First-principles data

Q: What does HSE give for triclinic Ni11Fe2O14 [P-1, no. 2]?
A: The maximum magnetic moment on an individual atom is 3.99 μ_B, the magnetic polarization J is 0.37 T and the energy of the lowest non-ferromagnetic order relative to the ferromagnetic state is -99 meV per magnetic atom.